Simulation summary

With DD-RSH-CAM, we obtain for Al3As3InSb [P3m1] a calculated band gap of 1.25 eV.
With GGA-PBEsol, we obtain for BeO2Rb2 [I4/mmm] a formation energy of -1.75 eV per atom.
With PET-OMat-S (machine-learned potential), we obtain for AgBSe2 [C2/m] a shear modulus (Hill average) of 14.12 GPa, a Young's modulus (Hill average) of 37.96 GPa, a highest zone-centre vibration of the computed cell of 887.9 cm⁻¹, a Poisson's ratio (Hill average) of 0.344, a longitudinal speed of sound in a polycrystal of 3.309 km/s and a transverse speed of sound in a polycrystal of 1.613 km/s.
Calculations on Cd2Pd3 [I4/mmm] with HSE yield a density of states within about 0.2 eV of the Fermi level of 0.236 states/eV per atom.
Calculations on HfAuNiZn [F-43m] with GGA-PBEsol yield a formation energy of -0.38 eV per atom.
Calculations on Ta2W2Se6TeS [Cm] with r2SCAN+D3(BJ) yield a density of states within about 0.4 eV of the Fermi level of 0.433 states/eV per atom and a highest zone-centre vibration of the computed cell of 361.7 cm⁻¹.
With GGA-PBEsol, we obtain for HgZn4SSe4 [R3m] a volume of 22.9 Å³ per atom.
Calculations on Al2AsIn2Sb3 [P-4m2] with rSCAN (remark: doubtful: it includes the strain energy of another functional's geometry) yield a formation energy of -0.29 eV per atom.
Calculations on MgLaRu2Ge2 [P4mm] with r²SCAN yield a resistivity at 300 K of 59.8 μΩ cm.
With HSE06+BSE, we obtain for La2NaO6Ta [P21/c] (remark: doubtful) a binding energy of the lowest direct exciton of 1.151 eV, an energy of the lowest bright exciton of 4.894 eV and a refractive index at 589 nm with excitons of 2.067.
Calculations on GaInS4Zn [I-4] with MACE-MPA-0 (machine-learned potential) yield a formation energy of -0.69 eV per atom.
Calculations on Ca2SeS2 [C2/m] with r²SCAN yield a volume of 23.9 Å³ per atom.
With optB88-vdW, we obtain for Ge2Si3Sn [P3m1] (remark: doubtful: it includes the strain energy of another functional's geometry) a formation energy of 0.10 eV per atom.
Calculations on VCrIr3Fe3 [P-6m2] with GGA-PBEsol (remark: doubtful; without LO-TO splitting) yield a highest zone-center phonon frequency of 289 cm⁻¹.
Calculations on Ag4CaSr5Zn2 [C2/m] with r2SCAN+D3(BJ) yield a formation energy of -0.19 eV per atom.
Calculations on ordered Mo0.75W0.25O3 [P1] with vdW-DF2 yield a volume of 14.2 Å³ per atom.